Calculated properties

LDA run on cubic indium aluminum oxide InAlO3 (space group Pm-3m), 8 GPa finished: near-Fermi-level density of states (DOS, window half-width ≈ 0.2 eV) = 0.233 states/eV per atom
PBE+D3(BJ) run on monoclinic ordered WS1.25Se0.75 (space group Pm) finished: average volume per atom = 18.3 A^3/atom
LDA run on cubic MoCo2 intermetallic (space group Fd-3m), +0.75% axial strain in the [001] direction finished: calculated VBM–CBM gap = 0.00 eV
MACE-MPA-0 (machine-learned potential) run on cubic manganese monotelluride (MnTe) (space group Fm-3m) (remark: not the ground state) finished: longitudinal wave velocity of the polycrystalline aggregate = 3.571 km/s, polycrystalline shear wave velocity = 2.037 km/s, Debye temperature ΘD from the average sound velocity = 232.8 K [lab value: MnTe (P63/mmc): Debye temperature 166 K (calorimetric, from heat capacity at 80 to 100 K); MnTe (hexagonal, P63/mmc): longitudinal speed of sound 3.42 km/s (82 K, in 40 kOe magnetic field), transverse speed of sound 1.83 km/s (81 K, in 40 kOe magnetic field)]
PBEsol run on orthorhombic barium zirconium lead oxide BaZrPb2O7 (space group Imma) finished: calculated VBM–CBM gap = 0.55 eV
PBE run on monoclinic indium gallium aluminum nitride InGa3Al2N6 (space group Cm), (001)-plane biaxial strain: -2% finished: lattice parameter a = 11.73 Å, lattice parameter b = 3.174 Å, cell parameter along the c axis = 7.817 Å, crystal density = 5.450 g cm⁻³, mean NN distance = 1.928 Å, minimum first-shell distance around Ga = 1.918 Å
rSCAN run on WCrSb2 (space group P-6m2) (remark: not the ground state; doubtful: it relaxed to a cell whose proportions differ from the given one's by over 8%) finished: calculated VBM–CBM gap = 0.00 eV
PBEsol run on monoclinic Zn4SSeTe2 (space group Cm) finished: electron effective mass = 0.10 m_0
SevenNet-l3i5+D3(BJ) (machine-learned potential) run on tetragonal ordered Sc0.8Al0.2N (space group I4/mmm) finished: VRH shear modulus G = 149.1 GPa, Young's modulus (Voigt–Reuss–Hill average) = 364.7 GPa, elastic stiffness c11 = 421.2 GPa, elastic stiffness c12 = 118.5 GPa, elastic stiffness c13 = 121.1 GPa, elastic stiffness c33 = 413.9 GPa
LDA run on MnP-type platinum monosilicide finished: near-Fermi-level density of states (DOS, window half-width ≈ 0.2 eV) = 0.236 states/eV per atom
PBEsol run on monoclinic AlIn2PAs2 (space group Cm) finished: electron effective mass = 0.04 m_0
PBEsol run on Hg2Nb2O7 (space group Fd-3m), +1% biaxial strain in the (001) plane finished: strain energy Es = 1.943 meV atom⁻¹, average in-plane stress (σxx + σyy)/2 (tensile > 0) = 2.404 GPa